Calculated properties

CpH adsorbed on Ir(100) by optB88-vdW//rev-vdW-DF2 (remark: the same calculation in rev-vdW-DF2 missed its lab check on binding energies) → harmonic Gibbs free energy of adsorption at 10 Pa and 200 °C -1.49 eV, harmonic Gibbs free energy of adsorption at 10 Pa and 300 °C -1.20 eV, harmonic Gibbs free energy of adsorption at 10 Pa and 400 °C -0.91 eV
gaseous YCl2(NiPr2), name: dichloro(diisopropylamido)yttrium by G0W0@ωB97X-D3(BJ)//ωB97X-D3(BJ) (remark: not checked against measurements) → ionization energy of occupied level 13, counted from the highest, degenerate levels grouped 15.0 eV, ionization energy of occupied level 14, counted from the highest, degenerate levels grouped 15.4 eV, ionization energy of occupied level 15, counted from the highest, degenerate levels grouped 16.2 eV, ionization energy of occupied level 16, counted from the highest, degenerate levels grouped 17.0 eV, ionization energy of occupied level 17, counted from the highest, degenerate levels grouped 18.5 eV, ionization energy of occupied level 18, counted from the highest, degenerate levels grouped 20.2 eV
Cu (copper) [Fm-3m, cubic], random substitution of copper by tungsten, c = 2.9/100 per lattice site, no phonons, direction-averaged by LDA + Kubo-Greenwood on PBEsol geometries (remark: over 15% unsure, as the sampled cells differ) → residual (zero-temperature) resistivity 41.6 μΩ cm, specific residual resistivity of the defects ρ_0/c 14 μΩ cm per % of sites
amorphous multicomponent oxide with In, Ga and Zn cations in a mole ratio of 1:1:2, O atom (bonded to 2 In and 2 Zn; 3.19 Å from the defect) at an O vacancy with one H 4.3 Å away (charge -1; as H on metal; the missing O was bonded to 2 In and 2 Zn; the metals nearest to the vacant site are In at 1.7 Å, Zn at 1.9 Å, Zn at 2.0 Å, Zn at 2.6 Å and Zn at 3.3 Å) by r²SCAN (remark: such values missed their lab check; a learned potential made the glass; it may ionize in a larger cell; metals trap two of the electrons, and in HSE06 such forms are almost never as stable as charge +1; includes a lasting rearrangement of the glass) → ¹⁷O QCC (C_Q) -2.00 MHz, EFG asymmetry parameter η 0.12
reaction Si2Cl6* → SiCl2SiCl3* + Cl* on Si-terminated tetragonal MoSi2(112) precovered with 3.0 (Cp) per nm², in-plane cell area 1.65 nm² by optB88-vdW//rev-vdW-DF2 (remark: the same calculation in rev-vdW-DF2 missed its lab check on clean surfaces' barriers; the layer rearranges into a higher form than its reference, and a lower one may exist; the search may have missed a lower arrangement of the layer; the clean surface's cell may differ in width; the clean surface's value is doubtful; it binds differently on the clean surface) → difference in gas-referenced transition-state energy between the covered and clean surfaces (covered − clean) 0.50 eV
SrF₂(111), reaction Sr(dmae)* + F* + Hdmae(g) → Sr(dmae)2* + HF(g) (dmae = 2-dimethylaminoethoxide) at a top Sr atom (originally bonded to 7 F), surface area of 1.29 nm² per cell by RPBE//r2SCAN+rVV10 (remark: not checked against measurements; crowded by its periodic images) → reaction energy of ligand uptake 1.16 eV
substitutional Ti on the Cu site at the coincidence-site-lattice interface between Al-terminated θ-CuAl₂(001) and bilayer graphene, minimum-energy site, area per solute 1.08 nm², surface cells matched 3:20, θ = 15°, ε_graphene = 3.5% and -0.4% by r2SCAN+rVV10 (remark: an idealized interface, with no sites tried inside the graphene) → smallest Ti-Al spacing around the Ti solute 2.61 Å, smallest Ti-Cu spacing around the Ti solute 2.68 Å, Bader charge of the Ti solute 0.87 e, Voronoi cell volume of the Ti solute 17.6 Å3
amorphous multicomponent oxide with In, Ga and Zn cations in a mole ratio of 1:4:1, H on metal at an O vacancy holding one H (charge -1; with two electrons trapped on metals) by r²SCAN (remark: such values missed their lab check, which had only other elements; a learned potential made the glass; some sites may ionize in a larger cell; some sites include a lasting rearrangement of the glass; most sites are probably less stable than at charge +1) → mean magnitude of the ²H quadrupolar coupling constant C_Q over 26 sites 0.071 MHz, minimum magnitude of the ²H quadrupolar coupling constant C_Q over 26 sites 0.036 MHz, max. absolute ²H QCC (C_Q, 26 sites) 0.106 MHz, standard deviation (1σ) of the magnitude of the ²H quadrupolar coupling constant C_Q over 26 sites 0.018 MHz, size of the quadrupole coupling C_Q of ²H, mean over the 8 sites where it's bonded to 1 Ga 0.078 MHz, size of the quadrupole coupling C_Q of ²H, mean over the 7 sites where it's bonded to 2 Ga 0.075 MHz
ordered Hf₀.₅Zr₀.₅O₂ [Pc, monoclinic], (Al_Zr–N_O) defect complex, polar orthorhombic phase, Hf and Zr in alternate (001) planes, charge +1, at a 3-fold site of O, C1 symmetry, atom: the defect's Al, with 4 O and 1 N as neighbours by r²SCAN → largest eigenvalue of the on-site force-constant matrix (all other atoms held fixed) 27.9 eV/Å², second-largest eigenvalue of the single-atom Hessian (all other atoms frozen) 17.5 eV/Å², on-site force constant along the softest direction (all other atoms fixed) 9.11 eV/Å²
α-alumina [R-3c, rhombohedral], (N_O–Cuᵢ) defect complex, charge 0, atom: Al with 5 O at 1.83 to 2.17 Å and 1 N at 1.85 Å, 1.9 Å from the defect by HSE06 ΔSCF on r2SCAN geometries (remark: such values missed their lab check, which had only other elements) → Al 2p XPS chemical shift relative to the defect-free host -0.52 eV
amorphous Sc2O3, reaction Sc-O + HF → Sc-F + H-O of one molecule with one Sc-O bond, at one 2.18 Å bond picked for a low transition state, with the attacked Sc bonded to 7 O, and the leaving O to 4 Sc at angles of 98°, 104° and 143° to the bond by PBE0-D3(BJ) on r2SCAN+rVV10 geometries (remark: a learned potential made the glass; the molecule falls apart with no barrier; the attacked bond doesn't fully break) → computed supercell band gap at Γ in the product state 5.95 eV
clean, 2×1-reconstructed (001) face of silicon, band of the bend of GeH bonded to three Si (2 modes per cell) at the reacting site after the step H2O(g) → OH* + H* (at neighbouring atoms of two dimers in one row (bare Ge and bare Ge)), in-plane cell area of 2.4 nm² by r2SCAN+rVV10 (remark: the product may have lower forms) → ν̃_harm of the band's lowest-wavenumber component 547 cm⁻¹, ω_harm (highest mode of the band) 563 cm⁻¹